Calculated properties

DD-RSH-CAM gives Cr on C's site in 4H-SiC (P63mc) (on the 2a site with 4 Si neighbours at a mean 1.89 Å) (remark: this method missed its lab check on levels) an emission width at 300 K (electron capture at charge +2) of 0.49 eV.